Simulation summary

Compound, Space group, Theory, Remark, Result
GeN4SnZn2, Pmn21, DFT (r2SCAN), -, magnetic moment per atom 0.00 μ_B/atom
"fluorite CaF2 (110)/orthorhombic RuSb2 (110), fit 2", -, r2SCAN+rVV10, -, work of separation 0.330 J/m²; shortest nearest-neighbour distance across the interface 2.18 angstrom; interfacial dipole energy -1.01 eV
Pnnm NiSb2(101) on P42/mnm MgSb2O6(100), -, r2SCAN+rVV10 with HSE06 band edges, this method failed a lab check: a barrier's change between two metals on one substrate, n-type Schottky barrier -0.120 eV; p-type Schottky barrier 3.39 eV
cubic KBr (100) grown on chalcopyrite AgGaTe2 (101), -, r2SCAN+rVV10 with HSE06 band edges, -, band offset VBM(KBr) − VBM(AgGaTe2) -1.98 eV; band offset CBM(KBr) − CBM(AgGaTe2) 2.48 eV